DFT results

| formula | space group | system | method | result | measured |
|---|---|---|---|---|---|
| tetragonal BeNa₂O₄Si | I4̄ | - | r2SCANh | theoretical minimum direct band gap 6.78 eV; theoretical density 2.93 g/cc | - |
| orthorhombic LaLiSn₂ | Cmcm | - | GGA-PBE | theoretical bandgap energy 0.00 eV | - |
| LN-type O₃SnZn | - | - | HSE | theoretical minimum direct band gap 3.21 eV | band gap 3.4 eV |
| hexagonal GaLa₃MgS₇ | P6₃ | - | HSE | formation energy -1.99 eV per atom | - |
| rhombohedral CMgO₃ | R32 | - | optB86b-vdW | net spin moment 0.00 μB/atom | - |
| rhombohedral ordered Sr₀.₅Ca₀.₅F₂ | R3̄m | gap: HSE06, wavelength: 589, thickness: 500 | r²SCAN | theoretical Kane energy at the minimum direct band gap 2.72 eV | - |
| ZnNi5O8 | P1 | - | r2SCAN+U | theoretical density 5.88 g/cc; energy relative to competing phases 28 meV per atom; density of states at the Fermi level 0.05 per eV per atom | - |
| orthorhombic ordered BeSe₀.₅S₀.₅ | Pna2₁ | - | HSE | theoretical minimum direct band gap 4.51 eV; theoretical density 3.43 g/cc; energy relative to competing phases 16 meV per atom | - |